DFT results

reaction Mo(CO)6* + O* → Mo(CO)5* + CO2* on Mo(110) precovered with 4.6 O per nm², cell cross-section 1.75 nm^2
functional: rev-vdW-DF2
remark: this method missed its lab check on clean surfaces' barriers; the barrier may be too high, as the path starts above the reactants' lowest state; the clean surface's cell may differ in width
transition-state energy relative to that on the clean surface, both referenced to the gas phase: 0.83 eV

reaction Ru(chd)(CO)3* + O* → Ru(cyclo[CH2CHCHCHCHCH])(CO)3* + OH* on Ru(0001) precovered with 7.5 O per nm², 1.59 nm² cell, chd: 1,3-cyclohexadiene
functional: r2SCAN+rVV10//rev-vdW-DF2
remark: the same calculation in rev-vdW-DF2 missed its lab check on clean surfaces' barriers; the clean surface's cell may differ in width
transition-state energy relative to that on the clean surface, both referenced to the gas phase: 1.85 eV

the reaction AlH(CH3)2* → Al(CH3)2* + H* on Al/Sc-terminated Al3Sc(111) precovered with 16.4 Al per nm², 1.16 nm² cell
functional: r2SCAN+rVV10//rev-vdW-DF2
remark: the same calculation in rev-vdW-DF2 missed its lab check on clean surfaces' barriers; the barrier may be too high, as the path starts above the reactants' lowest state; counts from the reactant's rearranged layer; the clean surface was searched harder than the layer
transition-state energy relative to that on the clean surface, both referenced to the gas phase: 0.72 eV

reaction Al(C2H5)3* → Al(C2H5)2* + C2H5* on Al/Ni-terminated NiAl(110) precovered with 6.4 CO per nm², cell cross-section 0.94 nm^2
functional: RPBE//rev-vdW-DF2
remark: the saddle has no imaginary mode on a rigid slab; it binds differently on the clean surface
transition-state energy relative to that on the clean surface, both referenced to the gas phase: 1.47 eV

the reaction H2* → 2 H* on Rh(111) precovered with 2.5 acac per nm², 1.57 nm² cell, acac: acetylacetonate
functional: rev-vdW-DF2
remark: this method missed its lab check on clean surfaces' barriers; the clean surface's cell may differ in width
transition-state energy relative to that on the clean surface, both referenced to the gas phase: 0.15 eV

reaction Ir(CH2CHCH2)(CO)3* + H* → Ir(CO)3* + CH3CHCH2* on Ir(211) precovered with 5.5 H per nm², cell cross-section 1.82 nm^2
functional: RPBE//rev-vdW-DF2
remark: only an estimate, as no saddle converged; the clean surface's value is doubtful
transition-state energy relative to that on the clean surface, both referenced to the gas phase: 1.30 eV

dissociation of adsorbed Si3H8 into adsorbed SiH3SiH2SiH2 and H on Ni/Si-terminated NiSi(111) at a preadsorbed Si coverage of 2.6 nm⁻², cell cross-section 1.16 nm^2
functional: r2SCAN+rVV10//rev-vdW-DF2
remark: the same calculation in rev-vdW-DF2 missed its lab check on clean surfaces' barriers; it binds differently on the clean surface
transition-state energy relative to that on the clean surface, both referenced to the gas phase: 0.76 eV

fragmentation of adsorbed Si2H6 into adsorbed SiH3SiH2 and one hydrogen adatom on the Si-terminated (111) face of C54 TiSi2 precovered with chlorine at an areal density of 10.3 atoms/nm², cell cross-section 1.36 nm^2
functional: RPBE//rev-vdW-DF2
remark: the layer has a lower arrangement that the search missed; the barrier may be too high, as the path starts above the reactants' lowest state; the surface itself rearranges; counts from the reactant's rearranged layer; the top may be too high, as its layer is in a higher form than the reactant's; may include a further rebuilding of the surface; it binds differently on the clean surface
transition-state energy relative to that on the clean surface, both referenced to the gas phase: 2.35 eV

reaction Cu(acac)2* → Cu(acac)* + acac* on Al-terminated θ-CuAl2(001) precovered with 2.7 C2H5 per nm², 1.83 nm² cell, acac: acetylacetonate
functional: optB88-vdW//rev-vdW-DF2
remark: the same calculation in rev-vdW-DF2 missed its lab check on clean surfaces' barriers; the saddle has no imaginary mode on a rigid slab; the surface itself rearranges; the clean surface's value is doubtful; it binds differently on the clean surface
transition-state energy relative to that on the clean surface, both referenced to the gas phase: -0.07 eV

Si3H8* → SiH3SiHSiH3* + H* on O-precovered, Si-terminated tetragonal MoSi2(112) (12.1 O/nm²), cell cross-section 1.24 nm^2
functional: rev-vdW-DF2
remark: this method missed its lab check on clean surfaces' barriers; the layer has a lower arrangement that the search missed; the surface itself rearranges; may include a further rebuilding of the surface; it binds differently on the clean surface
transition-state energy relative to that on the clean surface, both referenced to the gas phase: 0.63 eV

the reaction SiH4* + Cl* → SiH3* + HCl* on Co/Si-terminated CoSi(100) precovered with 8.5 Cl per nm², 1.17 nm² cell
functional: rev-vdW-DF2
remark: this method missed its lab check on clean surfaces' barriers; the barrier may be too high, as the path starts above the reactants' lowest state; the surface itself rearranges; the layer rearranges into a higher form than its reference, and a lower one may exist; it binds differently on the clean surface
transition-state energy relative to that on the clean surface, both referenced to the gas phase: 3.57 eV

RuCl(CO)* → RuCl* + CO* on C-precovered, Al-terminated RuAl(100) (5.6 C/nm²), cell cross-section 1.07 nm^2
functional: RPBE//rev-vdW-DF2
remark: the barrier may be too high, as the path starts above the reactants' lowest state; the surface itself rearranges; the layer rearranges into a higher form than its reference, and a lower one may exist; the barrier may be too low, as DFT didn't follow the whole path
transition-state energy relative to that on the clean surface, both referenced to the gas phase: 0.20 eV